DFT results

## Hf6CdAg5 (Cmm2)
LDA results
remark: doubtful: it includes the strain energy of another functional's geometry
formation energy: -0.1 eV atom⁻¹

## Pd2Cl3F5 (Cm)
PET-MAD-S 1.6 (machine-learned potential) results
formation energy: -1.0 eV atom⁻¹

## SnSc4S7 (P-3m1)
r2SCAN+rVV10 results
formation energy: -1.9 eV atom⁻¹

## Sn2GeSi5 (Cmm2)
SCAN results
formation energy: 0.1 eV atom⁻¹

## Ca3SeC3 (P-6m2)
PBEsol results
formation energy: -0.6 eV atom⁻¹

## MgLa2GeO6 (R-3)
HSE06 results
formation energy: -3.0 eV atom⁻¹

## MgGa2Se4 (P-42m)
MS2 results
remark: doubtful: it includes the strain energy of another functional's geometry
formation energy: -0.8 eV atom⁻¹

## Cs2TeBr4I2 (I4/mmm)
LAK results
formation energy: -1.3 eV atom⁻¹

## LaY2Sn (P4mm)
PBEsol results
formation energy: -0.4 eV atom⁻¹

## In2SeBr2Cl2 (Fmmm)
r2SCAN+SOC results
formation energy: -0.6 eV atom⁻¹

## MnAu2 (Immm)
HSE06 results
formation energy: -0.3 eV atom⁻¹

## HfZrPtTe6 (Cm)
BLYP results
remark: doubtful: it includes the strain energy of another functional's geometry
formation energy: -0.6 eV atom⁻¹

## Sr2ZrPbO6 (Pm)
SevenNet-0 (machine-learned potential) results
formation energy: -2.4 eV atom⁻¹

## ScGeTe3 (P-31m)
rVV10 results
formation energy: -0.6 eV atom⁻¹

## Hf3SnO8 (P2)
SOGGA11 results
formation energy: -2.7 eV atom⁻¹

## ScAu4In (Cmmm)
r2SCAN+SOC results
formation energy: -0.6 eV atom⁻¹

## RhCu (R-3m)
MACE-MPA-0 (machine-learned potential) results
formation energy: 0.1 eV atom⁻¹

## SnSiAs2 (I-42d)
LDA results
formation energy: 0.1 eV atom⁻¹

## Zr3AuAl3Si2 (P-62m)
PET-OMat-S (machine-learned potential) results
formation energy: -0.6 eV atom⁻¹

## TiAl2Si (Cmcm)
HSE06 results
formation energy: -0.3 eV atom⁻¹

## ZrMo2S8 (C2/m)
rVV10 results
formation energy: -0.7 eV atom⁻¹

## BeAl2TeSe3 (P1)
r2SCAN+rVV10 results
formation energy: -0.9 eV atom⁻¹

## RbAlCl6 (P1)
LDA results
remark: doubtful: it includes the strain energy of another functional's geometry
formation energy: -1.5 eV atom⁻¹

## KInSi (P-6m2)
PBEsol+D3(BJ) results
formation energy: 0.0 eV atom⁻¹